DFT results

PET-MAD-S 1.6 (machine-learned potential) predicts that Ti₄P₅ (space group I4/m, tetragonal) has a formation energy of -1.1 eV/atom.

SevenNet-l3i5 (machine-learned potential) predicts that RhCs₂F₄Cl₂ (space group I4/mmm, tetragonal) has a formation energy of -1.9 eV/atom.

DFT (LDA) gives Rb2NbVO2I8 (space group P-1) (remark: doubtful: it includes the strain energy of another functional's geometry) a formation energy of -1.6 eV/atom.

DFT-PBEsol gives In₃Al₃Pt₄ (space group Cm, monoclinic) a formation energy of -0.7 eV/atom.

GAM predicts that BiSc₅Sb₃Te (space group Cm, monoclinic) (remark: doubtful: it includes the strain energy of another functional's geometry) has a formation energy of -0.4 eV/atom.

MACE-MPA-0 (machine-learned potential) predicts that NiCo₅Ir (space group I4mm, tetragonal) has a formation energy of 0.1 eV/atom.

WC predicts that Sn₂CdZnSb₄ (space group I-4, tetragonal) has a formation energy of 0.0 eV/atom.

DFT-r2SCAN predicts that GaAgScLa (space group F-43m, cubic) has a formation energy of -0.4 eV/atom.

optPBE-vdW gives AgLiNi₄Zr₄ (space group P4/m, tetragonal) a formation energy of -0.4 eV/atom.

r2SCAN+rVV10 predicts that Pb₂UTeO₈ (space group P2₁/c, monoclinic) has a formation energy of -2.0 eV/atom.

DFT-PBEsol predicts that RbNiInCl6 (space group P312) has a formation energy of -1.2 eV/atom.

r2SCAN+D3(BJ) gives SnTi₂S₄Te₂ (space group Cm, monoclinic) a formation energy of -1.0 eV/atom.

SevenNet-0 (machine-learned potential) gives TaPtSi (space group Pnma) a formation energy of -0.8 eV/atom.

DFT-PBEsol gives NbPtGe (space group Pnma) a formation energy of -0.6 eV/atom.

rev-vdW-DF2 gives a 2D slab of ZrTeSe₄ (space group P2/m, monoclinic) (1 layer) a formation energy of -0.6 eV/atom.

PET-OMat-S (machine-learned potential) predicts that BaLi₂SiSTe₂Se (space group Cm, monoclinic) has a formation energy of -1.1 eV/atom.